Formula; Space group; Functional; High-frequency relative permittivity; Index of refraction; Optical anisotropy Δn; Reflectivity below the band gap; Electronic polarizability volume [Å³ per formula unit]
Fe3Sb2O4Br4; Cmce; HSE06; 4.04; 2.01; 0.164; 0.113; 33.9